formula & space group & case & theory & mean distance to the nearest neighbour [Å] & mean distance from the Ag site to its 6 nearest neighbours [Å] \\
\hline
MgAg$_2$C$_2$O$_6$ & No. 148 & using the Na$_2$MgC$_2$O$_6$ cell parameters & PBEsol & 1.549 & 2.481 \\